Calculated properties

Calculations on a vacant O site with H and F introduced, near the interface of amorphous Al2O3 on amorphous InGaZnO4 (depth in a-InGaZnO4 = 1.5 Å, relative to interface 1) with HSE06 hybrid DFT (remark: one site in one model; shallow levels aren't counted) yield a lowest-formation-energy charge state across the whole amorphous InGaZnO4 band gap of 2 e.
Calculations on oxygen vacancy with incorporated fluorine near the interface between amorphous SiO2 and the amorphous InGaZnO4 beneath it (depth in a-InGaZnO4 = 1.2 Å, relative to interface 2) with HSE06 hybrid DFT (remark: one site in one model; shallow levels aren't counted) yield a lowest-formation-energy charge state across the whole amorphous InGaZnO4 band gap of 1 e.
Calculations on V_O near the a-HfO2/a-InGaZnO4 interface (2.0 Å from interface 2 in a-InGaZnO4, coordinated by 2 Ga, 1 In and 1 Zn) with HISS (remark: one site in one model; shallow levels aren't counted; a nearby site is lower; a lower state of another sort isn't counted; a lower structure may be missing) yield a lowest-formation-energy charge state across the whole amorphous InGaZnO4 band gap of 2 e.